DFT results

tetragonal DyMn3Si (P4/nmm) by r²SCAN (remark: 4f moments left out; the magnetic order is undecided) => total magnetic moment per atom 0.69 Bohr magnetons per atom
monoclinic Nb7C2 (P21) by r²SCAN => V/N 15.4 A^3/atom
tetragonal AgCuI2 (I-42d) by r2SCAN+rVV10 => B0 39 GPa
monoclinic ZrB8 (Cm) by r²SCAN => V/N 8.2 A^3/atom
orthorhombic TmB12C2 (Immm), (103) surface plane by r²SCAN => specific surface energy 1.84 J m-2
monoclinic LaRuF7 (P21) by r2SCAN+rVV10 => total magnetic moment per atom 0.00 Bohr magnetons per atom
orthorhombic LaCoSi2 (Cmcm), (110) surface plane by r²SCAN => specific surface energy 1.35 J m-2
tetragonal MgSi5 (P4/nmm) by r²SCAN => calculated Eg 0.00 eV
hexagonal LaAl25O38 (P-6m2) by HSE06 => calculated Eg 1.18 eV
Ruddlesden-Popper Sr2SnO4 (I4/mmm) by r²SCAN => V/N 14.8 A^3/atom
Ir2CoSb (I4/mmm) by r2SCAN with spin-orbit coupling in second variation => μ_orb of the most magnetic atom (r2SCAN) 0.037 Bohr magnetons
Sr3Nb2CS4 (P312) by r²SCAN => heat of formation -1.74 eV/atom
NiAu2ZrO4 (P-1) by r2SCAN+U => maximum local moment m_max 1.68 Bohr magnetons, magnetic polarization J 0.00 T, energy of the lowest non-ferromagnetic order relative to the ferromagnetic state -2 meV per magnetic atom
Cu3Au-type PdAu3 by r²SCAN => B0 161 GPa
tetragonal TaOsIr (I41/amd) by r²SCAN => heat of formation -0.53 eV/atom
orthorhombic YInN2 (Pmn21) by r²SCAN => V/N 15.2 A^3/atom
KLi2BaNb2As4 (P-4m2) by r²SCAN (remark: the magnetic order is undecided) => maximum local moment m_max 0.72 Bohr magnetons, magnetic polarization J 0.11 T, spin polarization ratio at the Fermi energy (absolute value) 18 %, energy of the lowest non-ferromagnetic order relative to the ferromagnetic state 2 meV per magnetic atom
orthorhombic LaCoHf2N4 (Pmma) by r²SCAN (remark: the magnetic order is undecided) => total magnetic moment per atom 0.05 Bohr magnetons per atom
orthorhombic In4C (Pmma) by r²SCAN => ρ 6.68 g/cc, cohesive energy Ec 3.42 eV/atom, electronic density of states at the Fermi level N(EF) 0.35 per eV per atom
hexagonal B2O3 (P61) by r2SCANh => calculated Eg 9.38 eV; vs expt.: B2O3 (amorphous): optical gap 7.2 eV
orthorhombic CoRh2 (Pnma) by r²SCAN => heat of formation 0.04 eV/atom
monoclinic Fe3CoRuAl5 (Pm) by r²SCAN => maximum local moment m_max 2.63 Bohr magnetons, magnetic polarization J 0.56 T, spin polarization ratio at the Fermi energy (absolute value) 38 %, energy of the lowest non-ferromagnetic order relative to the ferromagnetic state 17.3 meV per magnetic atom
tetragonal Nb2CoC2 (I4/mmm), double counting: fixed, bands: pbesol, kelvin: 600 by PBEsol+DMFT at 600 K with a fixed double counting, paramagnetic => DMFT gap in the paramagnetic phase 0.0 eV, DMFT mass enhancement 3.83, Sommerfeld constant per formula unit calculated within DMFT 62.4 mJ/(mol K²), largest persistent on-site moment along one axis in the paramagnetic DMFT solution 0.86 Bohr magnetons, largest unscreened (instantaneous) local moment along one axis within DMFT 1.66 Bohr magnetons
rhombohedral NaInPo2 (R-3m) by r²SCAN => total magnetic moment per atom 0.00 Bohr magnetons per atom